DFT results

Within r²SCAN+U, FeGaTeO6 in P-31c is found to have a 3d orbital population per Fe atom (occupied states) of 5.6, an occupied Fe 3d band centre relative to the VBM of -5.94 eV, a 4s orbital population per Ga atom (occupied states) of 0.5, an occupied Ga 4s band centre relative to the VBM of -5.86 eV, a 4p orbital population per Ga atom (occupied states) of 0.7 and an occupied Ga 4p band centre relative to the VBM of -3.85 eV. triclinic Ba(PF6)F in P-1 was studied in r²SCAN, where its 5p orbital population per Ba atom (occupied states) equals 5.9, its occupied Ba 5p band centre relative to the VBM equals -8.97 eV, its 3p orbital population per P atom (occupied states) equals 0.8, its occupied P 3p band centre relative to the VBM equals -6.74 eV, its 2p orbital population per F atom (occupied states) equals 5.6 and its occupied F 2p band centre relative to the VBM equals -3.23 eV. Within r²SCAN, monoclinic BaPb2TeO6 in P21/c is found to have a 5p orbital population per Ba atom (occupied states) of 5.9, an occupied Ba 5p band centre relative to the VBM of -11.05 eV, a 6s orbital population per Pb atom (occupied states) of 1.8, an occupied Pb 6s band centre relative to the VBM of -5.63 eV, a 6p orbital population per Pb atom (occupied states) of 1.0 and an occupied Pb 6p band centre relative to the VBM of -2.56 eV. BiSb11 in Cm was studied in r²SCAN+rVV10, where its 5p orbital population per Sb atom (occupied states) equals 3.2 and its occupied Sb 5p band centre relative to E_F equals -3.45 eV. tetragonal Ti3PdN in I4/mcm was studied in r²SCAN, where its 3d orbital population per Ti atom (occupied states) equals 2.7, its occupied Ti 3d band centre relative to E_F equals -2.19 eV, its 4d orbital population per Pd atom (occupied states) equals 9.1, its occupied Pd 4d band centre relative to E_F equals -3.82 eV, its 2p orbital population per N atom (occupied states) equals 4.2 and its occupied N 2p band centre relative to E_F equals -5.52 eV. rhombohedral PbCr3(BO3)4 in R32 was studied in r²SCAN+U, where its 6s orbital population per Pb atom (occupied states) equals 1.7, its occupied Pb 6s band centre relative to E_F equals -5.61 eV, its 6p orbital population per Pb atom (occupied states) equals 0.8, its occupied Pb 6p band centre relative to E_F equals -4.19 eV, its 3d orbital population per Cr atom (occupied states) equals 4.0 and its occupied Cr 3d band centre relative to E_F equals -2.36 eV. Within r²SCAN+rVV10, tetragonal Y2Sc2BiSb in I4mm is found to have a 4d orbital population per Y atom (occupied states) of 2.2, an occupied Y 4d band centre relative to E_F of -2.03 eV, a 3d orbital population per Sc atom (occupied states) of 1.9, an occupied Sc 3d band centre relative to E_F of -1.30 eV, a 6s orbital population per Bi atom (occupied states) of 1.6 and an occupied Bi 6s band centre relative to E_F of -11.67 eV. Within r²SCAN, monoclinic Sr3Ni4Zn2 in C2/m is found to have a 3d orbital population per Ni atom (occupied states) of 9.1, an occupied Ni 3d band centre relative to E_F of -1.51 eV, a 3d orbital population per Zn atom (occupied states) of 10 and an occupied Zn 3d band centre relative to E_F of -7.24 eV. Within r²SCAN, Hf3VZn8 in R3m is found to have a 5d orbital population per Hf atom (occupied states) of 3.7, an occupied Hf 5d band centre relative to E_F of -1.97 eV, a 3d orbital population per V atom (occupied states) of 4.0, an occupied V 3d band centre relative to E_F of -1.55 eV, a 3d orbital population per Zn atom (occupied states) of 9.9 and an occupied Zn 3d band centre relative to E_F of -7.60 eV. Within r²SCAN+rVV10, triclinic C9H10HoNO9 in P-1 is found to have a 2p orbital population per N atom (occupied states) of 3.7, an occupied N 2p band centre relative to the VBM of -6.49 eV, a 1s orbital population per H atom (occupied states) of 0.5, an occupied H 1s band centre relative to the VBM of -6.13 eV, a 5d orbital population per Ho atom (occupied states) of 1.2 and an occupied Ho 5d band centre relative to the VBM of -4.70 eV. orthorhombic Ti6NbIn5 in Cmmm was studied in r²SCAN, where its 3d orbital population per Ti atom (occupied states) equals 2.9, its occupied Ti 3d band centre relative to E_F equals -1.25 eV, its 4d orbital population per Nb atom (occupied states) equals 4.5, its occupied Nb 4d band centre relative to E_F equals -1.51 eV, its 5s orbital population per In atom (occupied states) equals 1.1 and its occupied In 5s band centre relative to E_F equals -6.22 eV. Within r²SCAN, tetragonal VW5Mo4 in P4/mmm is found to have a 3d orbital population per V atom (occupied states) of 3.9, an occupied V 3d band centre relative to E_F of -1.90 eV, a 5d orbital population per W atom (occupied states) of 4.9, an occupied W 5d band centre relative to E_F of -2.93 eV, a 4d orbital population per Mo atom (occupied states) of 5.2 and an occupied Mo 4d band centre relative to E_F of -3.04 eV.